crystal & system & functional & remark & result \\
\hline
dehydrated a-SiO$_2$ surface carrying free OH groups (1.4 per nm²) alongside strained, exposed Si atoms & surface Si atom (bonded to 3 O, and to O of the adsorbate; 1.3 Å below the adsorbate-free surface's top heavy atom) beside reacted CO2 (inserted into a surface Si-O bond), coverage 0.69 per nm² & r2SCAN ΔSCF on r2SCAN+rVV10 geometries & its lab check passed, but had no case like this; one small patch, and a learned potential made the glass; the surface is metastable, as it has a lower form; other products may be lower & Si 2p3/2 binding energy (referenced to the vacuum level of the adsorbate-free surface, calibrated to one measured line) 108.73 eV; Si 2p3/2 core-level shift with respect to the substrate line -0.08 eV; Si 2p3/2 initial-state shift vs. the substrate line -0.32 eV; final-state contribution to the Si 2p3/2 core-level shift relative to the substrate peak 0.24 eV \\
Si(100)-p(2×2) (clean, buckled dimers) & surface Si atom (bonded to 3 Si, and to O of the adsorbate; 0.3 Å below the adsorbate-free surface's top heavy atom; one of 2 alike) beside reacted acetylacetone (enol) (split into C5H7O (on Si) and OH (on Si)), coverage 0.85 per nm² & HSE06 ΔSCF on r2SCAN+rVV10 geometries & other products may be lower & Si 2p3/2 binding energy (referenced to the vacuum level of the adsorbate-free surface, calibrated to one measured line) 105.14 eV; Si 2p3/2 core-level shift with respect to the substrate line 0.84 eV \\
a-Si$_3$N$_4$ with 4.3 NH$_2$ sites and 4.3 NH sites per nm² of surface & - & HSE06 ΔSCF on r2SCAN+rVV10 geometries & its lab check passed, but had no case like this; one small patch, and a learned potential made the glass; the surface is metastable, as it has a lower form & silicon 2p3/2 ionisation energy (interior line, approx. 5 Å below the surface, relative to vacuum, calibrated against a single measured line) 105.27 eV; nitrogen 1s ionisation energy (interior line, approx. 5 Å below the surface, relative to vacuum, calibrated against a single measured line) 401.07 eV \\
bare NiSi(010), in the setting Pnma, whose b is the shortest axis & surface Si atom (bonded to 4 Ni and Si, and to Cr of the adsorbate; 0.2 Å above the adsorbate-free surface's top heavy atom) beside reacted Cr(CO)6 (split into C5CrO5 (on Ni and Si) and CO (on Ni)), coverage 0.89 per nm² & r2SCAN ΔSCF on r2SCAN+rVV10 geometries & its lab check passed, but had no case like this; the thin slab distorts; the surface is metastable, as it has a lower form; other products may be lower & Si 2p3/2 BE (vs. E$_F$, one-point calibration to experiment) 99.46 eV; Si 2p3/2 core-level shift with respect to the substrate line -0.10 eV; Si 2p3/2 initial-state shift vs. the substrate line 0.11 eV; final-state contribution to the Si 2p3/2 core-level shift relative to the substrate peak -0.21 eV \\
adsorbate-free (111) surface of CoSi$_2$ with Si/Co/Si as its top three atomic layers & surface Si atom (bonded to H, 3 Co and 3 Si, and to Si of the adsorbate; 0.1 Å below the adsorbate-free surface's top heavy atom) beside reacted SiH3Cl (split into SiH3 (on Co and Si) and Cl (on Co and Si)), coverage 0.91 per nm² & r2SCAN ΔSCF on r2SCAN+rVV10 geometries & its lab check passed, but had no case like this; other products may be lower & Si 2p3/2 BE (vs. E$_F$, one-point calibration to experiment) 99.45 eV; Si 2p3/2 core-level shift with respect to the substrate line 0.06 eV; Si 2p3/2 initial-state shift vs. the substrate line 0.03 eV; final-state contribution to the Si 2p3/2 core-level shift relative to the substrate peak 0.03 eV \\